| formula | space group | case | functional | result |
|---|---|---|---|---|
| ilmenite-type CuVO3 | R-3 | - | HSE06 | calculated bandgap energy 1.43 eV |
| Y$_{3}$ZnN | Pnma | - | r2SCAN | calculated bandgap energy 0.00 eV |
| ScCo$_{4}$Ge$_{6}$ | I$\bar{4}$2m | (001) face, treated as non-magnetic | r2SCAN | E$_{vac}$ − E$_{F}$ 5.07 eV |
| CaThI6 | P-31c | - | HSE06 | calculated bandgap energy 4.01 eV |
| AgZn$_{2}$GaS$_{4}$ | I$\bar{4}$2m | - | TASK | calculated TASK lowest direct band gap minus fundamental band gap 0.00 eV |
| MnTl$_{3}$ | P4$_{2}$/mnm | - | r2SCAN | shear modulus 14 GPa; Young modulus 37 GPa |
| Na2ZrGe2O7 | P-1 | - | r2SCAN | cell volume per atom 13.4 A^3/atom |
| Ba$_{2}$NiZn | R3m | - | r2SCAN | density ρ 4.62 g cm⁻³; energy relative to the most stable decomposition products 22 meV atom⁻¹; atomisation energy per atom 2.65 eV per atom; Fermi-level density of states 0.68 per eV per atom |
| RaBiO$_{2}$Cl | Cmcm | - | r2SCAN+rVV10 | net magnetic moment μ 0.00 μ_B/atom |
| testibiopalladite (PdSbTe) | - | - | PBEsol | bulk modulus B$_{0}$ 95 GPa |
| Zr$_{5}$S$_{2}$ | C2/c | - | r2SCAN | cell volume per atom 19.6 A^3/atom |
| MgBe$_{2}$Te$_{3}$ | Cmc2$_{1}$ | - | r2SCAN | cell volume per atom 26.0 A^3/atom |